Calculated properties

ordered Mg0.625Hg0.375 (space group P63/mcm, No. 193), Zn atom occupying a Hg lattice site, on 1 of 12 sublattice sites | PBE | lattice constant a 8.339 Å | lattice constant c 5.827 Å | mean distance from the doped site to its 11 nearest neighbours 3.011 Å | change in volume per atom -0.902 %